First-principles data

When InAuPd2Sc4 (R-3m) is calculated with DFT (r2SCAN), the intraband plasma frequency is 4.38 eV, the rms Fermi velocity ⟨v_F²⟩^(1/2) is 4.61 ×10⁵ m/s, the figure of merit ρ0λ is 12.4 ×10⁻¹⁶ Ω m², the lowest Drude plasma frequency is 3.99 eV, the largest principal plasma frequency is 4.56 eV and the product of resistivity and electron mean free path along the most favourable axis is 11.6 ×10⁻¹⁶ Ω m².
We ran DFT (r2SCAN) on MoTiAs (P-62m) and found that its ε1 at 633 nm is 7.8 and its imaginary part of the relative permittivity at 633 nm is 37.
When SrGe2As2 (R-3m) is calculated with r2SCAN+rVV10, the L* is 74, the a* (CIELAB colour) is 2, the b* value is -7 and the CIE 1976 a,b chroma is 8.
When Sn2PdCa2 (P4/mbm) is calculated with DFT (r2SCAN), the ε1 at 633 nm is -1.3 and the imaginary part of the relative permittivity at 633 nm is 18.